Simulation summary

formula, case, theory, remark, common logarithm of the reaction equilibrium constant at 25 °C
aqueous-phase ligand exchange between [MoO₂(OH)₂(H₂O)] and C₄H₆O₅ yielding [MoO₂(C₄H₄O₅)(H₂O)₂] + H₂O, "ligand, in any protonation state: L-malate", PBE0-D3(BJ)/SMD//B3LYP-D4 with no outer waters, "not checked against measurements, and ωB97M-V/SMD's mean absolute error on binding constants is 8.1 log units", 1.4